Crystal & Space group & Case & Functional & Remark & Smallest-magnitude principal value of the ¹⁹F hyperfine tensor [MHz] & Middle-magnitude ¹⁹F HFC tensor principal component [MHz] & Largest-magnitude principal value of the ¹⁹F hyperfine tensor [MHz] & Core spin-polarization component of the ¹⁹F isotropic HFCC [MHz] \\
\hline
tetragonal rutile tin(IV) oxide & - & F–Ga complex (FO–GaSn), charge +1, spin 1/2, about Cs symmetry, nucleus: F with 2 Sn at 2.14 to 2.15 Å and 1 Ga at 2.36 Å, part of the defect, 3.17 Å from the atom with the most spin & HSE06 & in a test radical the isotropic part was over 25% off the all-electron value & -1.51 & -5.04 & -5.63 & 0.79 \\
cubic yttrium sesquioxide & No. 206 & F–F complex (FO–FO), charge +1, spin 1/2, about C1 symmetry, nucleus: F with 4 Y at 2.29 to 2.42 Å, part of the defect, 2.42 Å from the atom with the most spin & HSE06 & this charge is never the stable one; in a test radical the isotropic part was over 25% off the all-electron value & 172 & 175 & 254 & -14.0 \\